Relaxed structures from a DFT study of these cases:
- a regular C-C bond with added S near the interface of SiO2 on the polar faces of 4H-SiC (model 4)
- a regular C-C bond near the interface of SiO2 on the polar faces of 4H-SiC (model 4)

They can include metastable forms and reference structures, such as a clean host or a free molecule. Learned potentials proposed many of the starting structures, and made any amorphous part.

A periodic cell (C92H8O62SSi118), relaxed in HSE06:
281
Lattice="11.0972 0 0 -0.4268 11.089 0 -0.2095 -0.4619 25.8273" pbc="T T T"
C 10.213 9.206 0.565
C 1.644 0.386 0.728
C 9.735 1.117 0.732
C 6.709 1.913 0.7
C 0.762 3.324 0.724
C 8.884 4.115 0.665
C 7.174 9.956 0.687
C 3.768 2.568 0.845
C 5.92 4.709 0.819
C 2.943 5.527 0.792
C -0.044 6.275 0.776
C 8.043 7.025 0.809
C 5.068 7.73 0.842
C 2.183 8.557 0.773
C 4.179 10.658 0.761
Si 6.315 0.145 1.268
Si 8.448 2.366 1.311
Si 1.679 6.785 1.32
Si 9.768 7.515 1.323
Si 0.803 9.739 1.323
Si 8.917 10.451 1.267
Si 3.347 0.835 1.391
Si 0.348 1.602 1.356
Si 2.477 3.811 1.369
Si 10.593 4.564 1.355
Si 7.624 5.298 1.39
Si 4.643 5.999 1.376
Si 6.768 8.234 1.397
Si 5.443 3.051 1.531
Si 3.839 8.964 1.531
C 6.347 0.123 3.203
C 0.36 1.593 3.243
C 8.467 2.344 3.22
C 10.6 4.552 3.245
C 1.66 6.785 3.229
C 9.762 7.519 3.227
C 0.792 9.719 3.223
C 8.909 10.455 3.188
C 3.352 0.84 3.276
C 2.487 3.807 3.265
C 7.621 5.288 3.275
C 4.653 6.011 3.274
C 6.773 8.252 3.277
C 5.474 3.054 3.362
C 3.806 8.98 3.361
Si 9.746 1.098 3.844
Si 1.638 0.356 3.871
Si 6.777 1.827 3.892
Si 3.755 2.567 3.917
Si 0.779 3.319 3.874
Si 8.901 4.056 3.88
Si 5.922 4.792 3.919
Si 2.929 5.537 3.87
Si -0.056 6.286 3.853
Si 8.059 7.019 3.879
Si 5.082 7.736 3.921
Si 2.072 8.493 3.89
Si 10.18 9.234 3.854
Si 7.2 9.981 3.853
Si 4.227 10.722 3.901
C 9.745 1.098 5.742
C -0.063 6.278 5.743
C 10.177 9.238 5.744
C 7.195 9.98 5.749
C 1.64 0.359 5.757
C 6.775 1.831 5.777
C 3.77 2.571 5.787
C 0.78 3.315 5.756
C 8.9 4.05 5.765
C 5.921 4.793 5.789
C 2.925 5.537 5.754
C 8.05 7.014 5.764
C 5.07 7.748 5.79
C 2.066 8.496 5.768
C 4.219 10.719 5.779
Si 8.05 0.604 6.404
Si 5.065 1.346 6.414
Si 2.06 2.089 6.394
Si 10.176 2.818 6.396
Si 7.2 3.557 6.41
Si 4.205 4.302 6.391
Si 1.214 5.041 6.374
Si 9.328 5.777 6.384
Si 6.343 6.517 6.408
Si 3.352 7.26 6.391
Si 0.356 8.003 6.383
Si 8.47 8.745 6.382
Si 5.495 9.482 6.405
Si 2.503 10.223 6.39
Si 10.6 10.962 6.38
C 11.027 -0.12 8.27
C 8.044 0.606 8.299
C 5.065 1.342 8.305
C 2.063 2.098 8.276
C 10.175 2.816 8.298
C 7.199 3.557 8.305
C 4.208 4.296 8.268
C 1.214 5.04 8.256
C 9.32 5.775 8.273
C 6.329 6.517 8.288
C 3.35 7.257 8.274
C 0.353 8.004 8.272
C 8.463 8.745 8.274
C 5.491 9.482 8.302
C 2.502 10.225 8.278
Si 1.644 0.375 8.882
Si 9.743 1.091 8.933
Si 6.769 1.836 8.939
Si 3.777 2.577 8.892
Si 0.784 3.329 8.911
Si 8.908 4.054 8.928
Si 5.908 4.787 8.904
Si 2.925 5.521 8.875
Si -0.066 6.266 8.876
Si 8.033 7.011 8.883
Si 5.052 7.756 8.912
Si 2.071 8.493 8.883
Si 10.169 9.248 8.884
Si 7.197 9.976 8.933
Si 4.206 10.705 8.932
C 1.646 0.387 10.747
C 2.928 5.505 10.74
C -0.062 6.264 10.745
C 8.025 7.011 10.749
C 9.732 1.088 10.837
C 6.767 1.839 10.835
C 3.779 2.57 10.763
C 0.781 3.337 10.806
C 8.911 4.06 10.829
C 5.899 4.782 10.786
C 5.046 7.758 10.802
C 2.068 8.487 10.755
C 10.171 9.254 10.758
C 7.194 9.981 10.835
C 4.202 10.698 10.837
Si 1.656 6.741 11.34
Si 9.751 7.509 11.309
Si 0.797 9.748 11.337
Si 3.35 0.868 11.412
Si 0.351 1.602 11.397
Si 5.46 3.056 11.432
Si 2.511 3.781 11.412
Si 7.604 5.285 11.4
Si 4.613 6.022 11.383
Si 6.764 8.252 11.419
Si 6.338 0.119 11.485
Si 8.47 2.343 11.485
Si 10.615 4.581 11.483
Si 3.746 8.966 11.462
Si 8.901 10.441 11.509
C 9.744 7.508 13.121
C 0.327 1.608 13.25
C 1.692 6.682 13.18
C 0.836 9.795 13.174
C 3.382 1.013 13.322
C 5.295 3.01 13.348
C 2.628 3.649 13.323
C 7.566 5.275 13.28
C 4.592 6.029 13.254
C 6.77 8.247 13.308
C 6.333 0.123 13.394
C 8.447 2.359 13.405
C 3.717 8.959 13.413
C 10.642 4.611 13.474
C 8.909 10.406 13.525
Si 1.635 0.412 13.845
C 3.77 2.544 13.763
Si 8.095 7.018 13.798
Si 5.817 4.787 13.866
Si 2.928 5.454 13.875
Si -0.006 6.477 13.91
Si 5.076 7.713 13.904
Si 1.891 8.418 13.898
Si 10.342 9.1 13.916
Si 9.756 1.1 13.985
Si 6.718 1.866 14.033
Si 0.831 3.277 13.951
Si 8.862 4.116 14.009
Si 4.173 10.723 13.963
Si 7.129 9.938 14.064
C 0.375 8.011 15.12
O 8.438 6.997 15.407
O 1.422 0.421 15.484
O 5.689 4.947 15.502
O 2.825 5.457 15.512
O 5.366 7.534 15.52
O 10.005 1.176 15.618
S 3.802 2.324 15.554
O 0.756 3.024 15.588
O 8.624 4.38 15.632
O 4.211 10.474 15.586
O 6.985 1.973 15.656
O 6.776 9.882 15.698
H 4.438 3.463 15.815
Si 0.413 1.526 16.151
H 0.382 8.073 16.201
Si 8.471 5.774 16.471
Si 5.629 6.253 16.487
Si 5.433 10.183 16.604
Si 2.917 5.531 17.124
Si 6.735 1.853 17.247
O 7.059 6.063 17.276
O 9.795 5.781 17.386
O 4.325 6.309 17.448
O 6.126 0.399 17.508
O 1.46 6.124 17.532
O 0.534 1.451 17.737
O 5.657 2.968 17.699
O 4.918 9.183 17.794
O 3.248 4.177 17.957
O 8.032 1.906 18.233
Si -0.011 6.237 18.226
O -0.332 7.791 18.569
Si 4.516 3.491 18.714
Si 0.247 0.894 19.217
O 10.511 10.401 19.156
Si 4.59 9.637 19.327
O 3.928 -0.262 19.451
O 3.804 2.293 19.474
O 0.06 5.27 19.541
Si -0.011 8.97 19.626
O 10.132 1.79 19.824
Si 8.51 1.944 19.793
O 5.378 4.379 19.771
O 1.587 9.02 19.782
O 5.949 10.062 20.032
O 1.609 0.983 20.086
Si 3.225 0.99 20.177
O 2.265 6.485 20.24
O 4.037 8.389 20.21
O 7.911 3.362 20.356
Si 2.539 8.036 20.639
O 7.999 0.756 20.786
Si 1.093 5.475 20.751
Si 6.46 3.891 20.886
O 8.226 9.251 20.948
O 10.565 8.504 21.087
Si 7.068 10.349 21.116
O 1.802 4.17 21.399
O 5.825 2.593 21.603
O 3.656 1.099 21.748
O 8.593 6.748 21.757
Si 9.153 8.263 21.809
O 6.591 5.118 21.921
O 0.395 6.194 22.022
O 2.152 8.212 22.217
Si 4.58 2.174 22.517
O 6.55 10.064 22.628
Si 7.514 6.107 22.784
O 3.793 3.528 22.925
Si 2.439 4.37 22.893
Si 1.385 7.025 23.028
O 2.596 5.946 23.308
O 6.645 7.373 23.397
O 9.196 8.577 23.411
Si 6.247 8.937 23.755
O 5.199 1.567 23.894
O 8.258 5.185 23.931
O 4.641 9.023 23.978
O 0.982 1.418 24.131
O 7.653 2.559 24.072
O 10.123 3.254 24.115
O 1.485 3.899 24.081
O -0.008 10.052 24.093
O 2.973 -0.349 24.167
O 0.33 7.463 24.176
Si 10.379 8.677 24.524
Si 8.658 3.732 24.604
Si 1.476 -0.002 24.702
Si 0.474 2.838 24.704
Si 6.269 2.285 24.877
Si 3.465 9.618 24.899
O 7.034 9.45 25.076
O 5.742 3.838 25.247
O 2.448 8.329 25.23
H 9.533 0.668 25.46
H 2.765 5.073 25.529
H -0.256 5.802 25.509
H 7.794 6.559 25.547
H 3.628 2.116 25.58
H 4.799 7.278 25.578

A periodic cell (C92H8O62SSi118, charge -1, net moment 1 μB), relaxed in HSE06:
281
Lattice="11.0972 0 0 -0.4268 11.089 0 -0.2095 -0.4619 25.8273" pbc="T T T"
C 10.211 9.206 0.563
C 1.641 0.387 0.727
C 9.732 1.118 0.73
C 6.704 1.913 0.698
C 0.758 3.325 0.722
C 8.881 4.116 0.663
C 7.171 9.955 0.687
C 3.764 2.569 0.842
C 5.916 4.709 0.817
C 2.939 5.528 0.791
C -0.047 6.276 0.774
C 8.04 7.026 0.806
C 5.064 7.731 0.841
C 2.181 8.558 0.772
C 4.176 10.659 0.759
Si 6.312 0.146 1.27
Si 8.444 2.367 1.311
Si 1.676 6.786 1.322
Si 9.764 7.515 1.324
Si 0.8 9.74 1.325
Si 8.914 10.452 1.268
Si 3.344 0.836 1.393
Si 0.345 1.603 1.357
Si 2.474 3.812 1.371
Si 10.59 4.565 1.356
Si 7.62 5.299 1.39
Si 4.639 6 1.377
Si 6.764 8.234 1.399
Si 5.439 3.052 1.531
Si 3.836 8.966 1.532
C 6.342 0.125 3.2
C 0.356 1.595 3.24
C 8.462 2.345 3.217
C 10.596 4.553 3.243
C 1.656 6.787 3.229
C 9.758 7.52 3.224
C 0.788 9.721 3.222
C 8.904 10.456 3.186
C 3.348 0.842 3.275
C 2.483 3.808 3.264
C 7.616 5.289 3.272
C 4.648 6.013 3.273
C 6.767 8.253 3.275
C 5.469 3.056 3.359
C 3.802 8.983 3.36
Si 9.741 1.1 3.845
Si 1.634 0.359 3.875
Si 6.771 1.829 3.895
Si 3.751 2.57 3.921
Si 0.775 3.32 3.879
Si 8.895 4.057 3.881
Si 5.916 4.794 3.922
Si 2.924 5.538 3.875
Si -0.06 6.287 3.856
Si 8.054 7.021 3.88
Si 5.077 7.739 3.925
Si 2.068 8.495 3.894
Si 10.176 9.235 3.856
Si 7.194 9.982 3.854
Si 4.222 10.724 3.905
C 9.739 1.1 5.735
C -0.068 6.279 5.741
C 10.171 9.24 5.739
C 7.187 9.983 5.744
C 1.636 0.363 5.756
C 6.767 1.834 5.775
C 3.764 2.574 5.787
C 0.776 3.316 5.757
C 8.894 4.052 5.76
C 5.914 4.796 5.788
C 2.92 5.538 5.755
C 8.045 7.017 5.759
C 5.062 7.752 5.789
C 2.061 8.498 5.768
C 4.213 10.723 5.779
Si 8.043 0.606 6.404
Si 5.058 1.35 6.424
Si 2.057 2.092 6.404
Si 10.169 2.82 6.397
Si 7.193 3.56 6.414
Si 4.198 4.302 6.401
Si 1.209 5.043 6.38
Si 9.322 5.78 6.386
Si 6.336 6.522 6.41
Si 3.346 7.26 6.399
Si 0.351 8.005 6.386
Si 8.462 8.749 6.381
Si 5.487 9.485 6.412
Si 2.497 10.226 6.397
Si 10.594 10.965 6.379
C 11.019 -0.116 8.26
C 8.036 0.607 8.288
C 5.056 1.346 8.31
C 2.062 2.102 8.284
C 10.166 2.818 8.29
C 7.19 3.562 8.3
C 4.201 4.297 8.274
C 1.207 5.04 8.258
C 9.313 5.78 8.268
C 6.321 6.526 8.281
C 3.342 7.256 8.279
C 0.346 8.007 8.269
C 8.453 8.752 8.264
C 5.479 9.487 8.304
C 2.495 10.226 8.28
Si 1.635 0.377 8.886
Si 9.732 1.093 8.931
Si 6.764 1.838 8.945
Si 3.776 2.582 8.928
Si 0.773 3.328 8.916
Si 8.897 4.057 8.929
Si 5.901 4.797 8.911
Si 2.919 5.518 8.893
Si -0.072 6.268 8.88
Si 8.025 7.02 8.881
Si 5.044 7.759 8.923
Si 2.065 8.494 8.891
Si 10.159 9.253 8.878
Si 7.186 9.982 8.937
Si 4.196 10.712 8.949
C 1.634 0.386 10.741
C -0.068 6.268 10.743
C 8.019 7.027 10.736
C 10.158 9.259 10.741
C 9.719 1.088 10.823
C 6.767 1.836 10.819
C 3.789 2.578 10.806
C 0.764 3.333 10.8
C 8.899 4.065 10.819
C 5.896 4.804 10.772
C 2.919 5.497 10.757
C 5.033 7.764 10.809
C 2.061 8.486 10.758
C 7.18 9.987 10.831
C 4.187 10.708 10.849
Si 9.743 7.518 11.299
Si 0.78 9.744 11.328
Si 3.329 0.875 11.44
Si 0.333 1.595 11.393
Si 2.492 3.766 11.436
Si 7.601 5.303 11.401
Si 4.611 6.021 11.399
Si 1.652 6.737 11.352
Si 6.752 8.259 11.422
Si 6.327 0.137 11.493
Si 8.462 2.349 11.493
Si 5.506 3.081 11.482
Si 10.597 4.583 11.477
Si 3.736 8.978 11.479
Si 8.887 10.444 11.501
C 9.754 7.522 13.105
C 0.314 1.582 13.244
C 1.7 6.666 13.19
C 0.786 9.741 13.158
C 3.246 0.923 13.325
C 5.747 3.172 13.284
C 2.473 3.641 13.33
C 7.629 5.369 13.262
C 4.598 6.024 13.27
C 6.757 8.263 13.309
C 6.321 0.162 13.398
C 8.527 2.359 13.401
C 3.706 8.985 13.428
C 10.595 4.635 13.461
C 8.892 10.401 13.508
Si 1.563 0.325 13.83
Si 8.117 7.063 13.792
Si 0.72 3.294 13.932
Si 5.927 4.86 13.867
Si 2.936 5.408 13.883
Si -0.011 6.48 13.899
Si 5.057 7.728 13.916
Si 1.882 8.407 13.897
Si 10.318 9.086 13.912
Si 9.757 1.087 13.969
Si 6.803 1.905 14.04
C 3.111 2.339 14.029
Si 8.847 4.149 13.996
Si 7.105 9.96 14.05
Si 4.146 10.781 13.988
H 2.392 2.145 14.819
C 0.358 8.007 15.122
S 4.425 2.611 15.159
O 8.456 7.055 15.405
O 1.387 0.39 15.486
O 5.866 5.074 15.493
O 2.832 5.46 15.514
O 5.33 7.602 15.544
O 9.977 1.121 15.613
O 0.69 3.009 15.583
O 8.638 4.432 15.627
O 4.192 10.514 15.612
O 7.167 1.944 15.667
O 6.77 9.897 15.689
Si 0.366 1.498 16.14
H 0.368 8.057 16.203
Si 8.487 5.828 16.466
Si 5.681 6.323 16.496
Si 5.434 10.203 16.596
Si 2.969 5.511 17.111
Si 6.824 1.84 17.232
O 7.109 6.172 17.319
O 9.83 5.812 17.37
O 6.157 0.41 17.507
O 4.367 6.295 17.456
O 1.513 6.112 17.553
O 0.505 1.447 17.728
O 5.767 2.983 17.661
O 4.941 9.194 17.797
O 3.289 4.14 17.915
Si 0.029 6.242 18.209
O 8.096 1.866 18.259
Si 4.582 3.469 18.635
O -0.282 7.798 18.572
Si 0.269 0.902 19.218
O -0.556 10.406 19.18
Si 4.613 9.637 19.325
O 3.892 2.264 19.418
O 3.937 -0.28 19.45
O 0.08 5.28 19.536
Si 0.018 8.971 19.635
O 5.408 4.362 19.731
Si 8.547 1.938 19.816
O 1.613 9.026 19.811
O 10.171 1.791 19.869
O 5.961 10.085 20.041
O 1.649 1.016 20.053
Si 3.264 1.002 20.143
O 4.068 8.391 20.223
O 2.294 6.487 20.259
O 7.938 3.358 20.364
Si 1.11 5.48 20.746
Si 2.57 8.037 20.652
O 8.034 0.757 20.821
Si 6.476 3.893 20.859
O 8.23 9.243 20.951
O 10.576 8.503 21.092
Si 7.084 10.353 21.124
O 1.811 4.171 21.398
O 5.845 2.607 21.605
O 3.673 1.121 21.723
O 8.607 6.743 21.76
Si 9.164 8.26 21.808
O 6.596 5.127 21.893
O 0.41 6.196 22.02
O 2.176 8.21 22.233
Si 4.593 2.185 22.505
O 6.558 10.062 22.633
Si 7.514 6.104 22.772
O 3.803 3.534 22.926
Si 2.445 4.369 22.893
Si 1.396 7.024 23.031
O 2.601 5.941 23.32
O 6.646 7.37 23.388
O 9.199 8.575 23.412
Si 6.249 8.933 23.753
O 5.201 1.569 23.885
O 8.249 5.179 23.924
O 4.643 9.024 23.978
O 0.974 1.415 24.131
O 7.655 2.555 24.075
O 10.123 3.259 24.113
O 1.49 3.889 24.076
O -0.004 10.048 24.092
O 2.973 -0.346 24.165
O 0.334 7.46 24.175
Si 10.382 8.674 24.525
Si 8.655 3.732 24.604
Si 1.475 -0.003 24.702
Si 0.473 2.838 24.703
Si 6.266 2.284 24.875
Si 3.465 9.619 24.898
O 7.034 9.44 25.077
O 5.74 3.838 25.243
O 2.447 8.331 25.228
H 9.53 0.669 25.459
H 2.76 5.075 25.528
H -0.258 5.801 25.508
H 7.789 6.56 25.544
H 3.623 2.117 25.578
H 4.794 7.279 25.577

A periodic cell (C92H8O62SSi118, charge -1, net moment 1 μB), relaxed in HSE06:
281
Lattice="11.0972 0 0 -0.4268 11.089 0 -0.2095 -0.4619 25.8273" pbc="T T T"
C 10.209 9.202 0.562
C 1.634 0.384 0.725
C 9.727 1.115 0.725
C 6.697 1.908 0.695
C 0.751 3.323 0.716
C 8.873 4.114 0.653
C 7.165 9.948 0.676
C 3.759 2.566 0.838
C 5.913 4.704 0.81
C 2.935 5.526 0.785
C -0.051 6.274 0.771
C 8.037 7.022 0.799
C 5.061 7.727 0.838
C 2.176 8.555 0.772
C 4.17 10.655 0.756
Si 6.308 0.142 1.259
Si 0.34 1.601 1.349
Si 8.437 2.366 1.298
Si 10.582 4.562 1.344
Si 1.672 6.783 1.315
Si 9.761 7.513 1.317
Si 0.795 9.737 1.319
Si 8.91 10.447 1.256
Si 3.34 0.832 1.383
Si 2.468 3.809 1.36
Si 7.617 5.295 1.38
Si 4.636 5.995 1.367
Si 6.762 8.23 1.391
Si 5.436 3.047 1.523
Si 3.833 8.963 1.526
C 6.344 0.121 3.197
C 0.355 1.593 3.237
C 8.462 2.344 3.212
C 10.594 4.552 3.238
C 1.656 6.785 3.226
C 9.757 7.518 3.223
C 0.788 9.719 3.22
C 8.904 10.454 3.182
C 3.347 0.84 3.271
C 2.482 3.807 3.259
C 7.616 5.287 3.268
C 4.649 6.01 3.268
C 6.769 8.25 3.272
C 5.47 3.054 3.356
C 3.803 8.98 3.358
Si 9.741 1.098 3.838
Si -0.06 6.285 3.848
Si 10.176 9.234 3.85
Si 7.196 9.98 3.848
Si 1.634 0.357 3.867
Si 6.773 1.827 3.885
Si 3.751 2.568 3.912
Si 0.774 3.319 3.869
Si 8.896 4.055 3.873
Si 5.918 4.792 3.913
Si 2.925 5.536 3.865
Si 8.055 7.018 3.875
Si 5.079 7.735 3.917
Si 2.068 8.493 3.887
Si 4.223 10.721 3.896
C 9.744 1.1 5.737
C 2.924 5.538 5.75
C -0.064 6.279 5.739
C 10.175 9.239 5.74
C 7.194 9.982 5.745
C 1.639 0.361 5.753
C 6.773 1.833 5.772
C 3.768 2.573 5.782
C 0.779 3.317 5.752
C 8.898 4.051 5.759
C 5.919 4.795 5.785
C 8.049 7.015 5.76
C 5.069 7.749 5.786
C 2.065 8.498 5.764
C 4.218 10.721 5.775
Si 8.049 0.606 6.401
Si 5.064 1.349 6.412
Si 2.059 2.092 6.392
Si 10.174 2.82 6.393
Si 7.199 3.559 6.409
Si 4.204 4.303 6.39
Si 1.214 5.043 6.372
Si 9.328 5.779 6.382
Si 6.342 6.519 6.408
Si 3.351 7.261 6.389
Si 0.356 8.005 6.381
Si 8.469 8.746 6.38
Si 5.494 9.483 6.404
Si 2.502 10.226 6.389
Si 10.599 10.964 6.378
C -0.068 -0.115 8.267
C 8.046 0.61 8.294
C 5.066 1.346 8.302
C 2.065 2.103 8.273
C 10.176 2.821 8.293
C 7.2 3.562 8.303
C 4.209 4.299 8.266
C 1.216 5.044 8.253
C 9.323 5.779 8.27
C 6.33 6.52 8.287
C 3.352 7.261 8.271
C 0.356 8.008 8.27
C 8.465 8.748 8.27
C 5.492 9.485 8.3
C 2.504 10.228 8.276
Si 1.648 0.381 8.883
Si 9.745 1.097 8.933
Si 6.771 1.841 8.94
Si 3.778 2.581 8.897
Si 0.786 3.334 8.911
Si 8.909 4.059 8.93
Si 5.908 4.791 8.909
Si 2.928 5.526 8.877
Si -0.062 6.269 8.878
Si 8.036 7.014 8.884
Si 5.053 7.759 8.915
Si 2.074 8.497 8.886
Si 10.172 9.252 8.884
Si 7.2 9.981 8.931
Si 4.208 10.71 8.935
C 1.653 0.395 10.746
C 2.933 5.513 10.739
C -0.056 6.27 10.745
C 8.03 7.014 10.747
C 9.738 1.095 10.833
C 6.772 1.845 10.832
C 3.783 2.576 10.766
C 0.784 3.344 10.802
C 8.914 4.067 10.829
C 5.9 4.787 10.789
C 5.049 7.763 10.804
C 2.075 8.492 10.756
C 10.178 9.26 10.754
C 7.202 9.986 10.826
C 4.208 10.705 10.838
Si 1.663 6.746 11.35
Si 9.757 7.515 11.309
Si 0.805 9.756 11.339
Si 3.356 0.875 11.431
Si 0.358 1.609 11.399
Si 5.465 3.062 11.446
Si 2.513 3.793 11.417
Si 7.603 5.289 11.41
Si 4.615 6.026 11.398
Si 6.771 8.258 11.415
Si 6.347 0.124 11.481
Si 8.475 2.35 11.488
Si 10.619 4.587 11.489
Si 3.752 8.976 11.471
Si 8.909 10.449 11.508
C 9.751 7.516 13.118
C 0.341 1.616 13.244
C 1.704 6.684 13.189
C 0.852 9.808 13.17
C 2.651 3.646 13.34
C 7.56 5.277 13.288
C 4.593 6.032 13.267
C 6.781 8.256 13.294
C 6.349 0.128 13.381
C 3.401 1.056 13.371
C 8.453 2.369 13.402
C 5.276 3.006 13.381
C 3.726 8.978 13.423
C 10.651 4.617 13.475
C 8.923 10.418 13.513
C 3.774 2.571 13.605
Si 8.098 7.022 13.796
Si 1.649 0.427 13.864
Si 5.801 4.779 13.907
Si 2.935 5.451 13.918
Si 0.001 6.486 13.914
Si 5.09 7.72 13.905
Si 1.898 8.427 13.9
Si 10.353 9.113 13.91
Si 9.772 1.114 13.99
Si 6.723 1.87 14.034
Si 0.847 3.279 13.961
Si 8.866 4.125 14.015
Si 4.192 10.749 13.968
Si 7.148 9.944 14.052
C 0.376 8.027 15.115
O 8.448 7.005 15.398
O 1.378 0.383 15.486
O 5.663 4.941 15.527
O 2.8 5.453 15.546
O 5.413 7.545 15.504
O 10.02 1.202 15.608
O 6.969 1.937 15.648
O 0.753 3.028 15.585
O 8.622 4.391 15.635
O 4.285 10.529 15.589
O 6.824 9.876 15.685
Si 0.435 1.534 16.183
H 0.385 8.092 16.195
Si 8.463 5.789 16.474
Si 5.62 6.26 16.491
Si 5.501 10.194 16.612
H 4.008 1 16.832
S 3.411 2.184 16.765
Si 2.891 5.617 17.171
Si 6.834 1.854 17.268
O 7.058 6.09 17.27
O 9.793 5.816 17.374
O 4.307 6.408 17.411
O 6.227 0.386 17.529
O 1.432 6.282 17.505
O 0.401 1.441 17.766
O 5.898 3.011 17.818
O 4.936 9.201 17.783
O 8.184 1.822 18.199
O 3.144 4.397 18.165
Si -0.026 6.295 18.222
Si 4.405 3.342 18.504
O -0.405 7.825 18.617
O 10.466 10.424 19.227
Si 0.22 0.916 19.267
Si 4.583 9.658 19.313
O 3.925 -0.24 19.418
O 0.072 5.289 19.506
O 3.825 2.357 19.657
O 5.272 4.335 19.665
Si -0.043 8.995 19.669
Si 8.52 1.949 19.791
O 1.559 9.033 19.793
O 10.146 1.827 19.931
O 5.937 10.061 20.041
O 1.606 0.978 20.093
Si 3.224 1 20.185
O 2.264 6.503 20.241
O 4.018 8.414 20.194
O 7.844 3.348 20.284
Si 2.527 8.051 20.632
Si 1.1 5.475 20.721
O 8.002 0.751 20.785
Si 6.355 3.891 20.753
O 8.204 9.233 20.959
O 10.559 8.526 21.141
Si 7.062 10.353 21.113
O 1.775 4.164 21.389
O 5.82 2.615 21.614
O 3.66 1.024 21.773
O 6.553 5.129 21.808
O 8.592 6.734 21.753
Si 9.134 8.253 21.822
O 0.389 6.193 21.994
O 2.152 8.214 22.219
Si 4.568 2.154 22.484
O 6.542 10.064 22.631
Si 7.463 6.075 22.715
O 3.751 3.485 22.931
Si 2.422 4.356 22.874
Si 1.377 7.015 23.003
O 2.583 5.933 23.296
O 6.619 7.357 23.358
O 9.17 8.562 23.43
Si 6.237 8.919 23.735
O 5.183 1.557 23.884
O 8.19 5.153 23.889
O 4.631 9.014 23.976
O 0.961 1.414 24.131
O 7.65 2.523 24.08
O 10.105 3.259 24.109
O 1.462 3.904 24.075
O -0.024 10.047 24.095
O 2.958 -0.355 24.171
O 0.327 7.456 24.163
Si 10.372 8.664 24.516
Si 8.63 3.725 24.579
Si 1.461 -0.005 24.695
Si 0.458 2.841 24.692
Si 6.25 2.27 24.859
Si 3.456 9.612 24.891
O 7.022 9.418 25.069
O 5.735 3.829 25.24
O 2.443 8.323 25.232
H 9.527 0.667 25.454
H 2.754 5.073 25.522
H -0.259 5.803 25.504
H 7.788 6.553 25.536
H 3.621 2.113 25.573
H 4.793 7.278 25.574
